Computed values

MS2 gives a sheet of IrSF (P3m1) (4 layers) (remark: doubtful) an IP of 4.0 eV.
HSE gives a neutral Ga vacancy (site 2 of 2) in Mg5ZnGa4 (P4/mmm) (40-atom cell, from the pure elements) (remark: doubtful: it includes the strain energy of another functional's geometry) a defect formation enthalpy ΔHf of 0.2 eV.